DFT (LDA) predicts that an antiparallel WS2-on-MoS2 heterobilayer with AbA CbC stacking (sites lettered from the bottom, anions in capitals, strained to a common lattice, doped by two symmetric gates, carriers at 300 K, atoms held fixed, steps are vacuum above minus below, each extrapolated to the plane midway between the outermost atoms) (remark: the same calculation in r2SCAN+rVV10 missed its lab check) has a step in electrostatic potential with 3×10¹³ excess electrons per cm² of 139.2 mV. rev-vdW-DF2 with spin-orbit coupling gives a 4-layer stack of H-MoTe2 in AbA BcB CaC AbA stacking (sites lettered from the bottom, anions in capitals, doped by two symmetric gates, carriers at 300 K, atoms held fixed, steps are vacuum above minus below, each extrapolated to the plane midway between the outermost atoms) (remark: the same calculation in r2SCAN+rVV10 missed its lab check) a step in electrostatic potential with 3×10¹³ excess electrons per cm² of -48.9 mV. rev-vdW-DF2 with spin-orbit coupling gives a 4-layer stack of InSe in AbbA BccB AbbA BccB stacking (stacking listed bottom to top, anions in uppercase, symmetric dual-gate doping, electronic temperature 300 K, fixed atomic positions, step = top minus bottom vacuum potential, both extrapolated to the midplane between the outermost atoms) (remark: the same calculation in r2SCAN+rVV10 missed its lab check) a step in electrostatic potential with 3×10¹³ excess electrons per cm² of -11.7 mV. rev-vdW-DF2 predicts that a WSe2 multilayer with 3 layers ordered AbA, CaC, AbA from bottom to top (stacking listed bottom to top, anions in uppercase, symmetric dual-gate doping, electronic temperature 300 K, fixed atomic positions, step = top minus bottom vacuum potential, both extrapolated to the midplane between the outermost atoms) (remark: the same calculation in r2SCAN+rVV10 missed its lab check) has a step in electrostatic potential with 3×10¹³ excess electrons per cm² of 0.0 mV.